Simulation summary

Sr3Si5 (P-62m) | mBEEF | ΔEf: -0.36 eV per atom
ordered MgSi0.5Ge0.5As2 (I-4) | WC | θD from the mean sound velocity: 296.5 K
ordered ZnSe0.4S0.4Te0.2 (Imm2) | TASK | CBM effective mass: 0.20 m_e
Mg4MnSe2Te3 (Imm2) | PBEsol (remark: not the ground state) | CBM effective mass: 3.28 m_e
BaYB2O6 (R-3) | SevenNet-0 (machine-learned potential) | Hill shear modulus: 22.45 GPa | Young's modulus E in the Hill approximation: 60.33 GPa | elastic tensor component C11: 126.3 GPa | elastic tensor component C12: 58.95 GPa | elastic tensor component C13: 48.95 GPa | elastic tensor component C33: 61.62 GPa
LiLuS2 (I4_1/amd) | TPSS | computed lowest direct bandgap: 2.080 eV
ordered Cd0.8Hg0.2S0.2Se0.8 (R3m) | r²SCAN+SOC | harmonic average of the effective mass of holes over crystal directions: 0.149 m_e
Ru2Ni4Al3Ge3 (I4/mmm) | r²SCAN | cell volume per atom: 12.4 Å³/atom